Computed values

- tetragonal CaBi2O6 (P42/mnm): r2SCAN with spin–orbit coupling r2SCAN band gap with spin-orbit coupling 0.12 eV
- monoclinic MgSb2Se4 (C2/m): r2SCAN with spin–orbit coupling r2SCAN band gap with spin-orbit coupling 0.65 eV